DFT results

Fe2(BO3)(CO3) [R32] / r2SCAN / calculated least direct gap: 0.16 eV
CuCN [R3m] / HSE06 / calculated least direct gap: 4.82 eV / density: 2.15 g/cm³ / energy above competing phases: 321 meV/atom [expt.: CuCN (monoclinic): density = 2.92 g/cm³]